{"compound": "HfZrO4", "space_group": "Pc", "system": "N on O's site next to Sc on Hf's site, polar orthorhombic phase, Hf and Zr in alternate (001) planes, charge +3, spin 1/2, on the O site with 2 Hf and 1 Zr at a mean 2.11 Å, about C1 symmetry, nucleus: Sc with 6 O at 1.96 to 2.25 Å and 1 N at 2.29 Å, part of the defect, 2.29 Å from the atom with the most spin", "method": "DD-PBE0 on HSE06 geometries", "remark": "not checked against measurements", "e²qQ/h of ⁴⁵Sc [MHz]": -31.7}
{"compound": "m-hafnium(IV) oxide", "system": "(Sc_{Hf}–Si_{Hf}) defect complex, charge 0, spin 1/2, about C1 symmetry, nucleus: Sc with 6 O at 2.05 to 2.27 Å, part of the defect, 3.04 Å from the atom with the most spin", "method": "DD-PBE0 on HSE06 geometries", "remark": "not checked against measurements; a lower, rearranged state exists", "e²qQ/h of ⁴⁵Sc [MHz]": -33.9}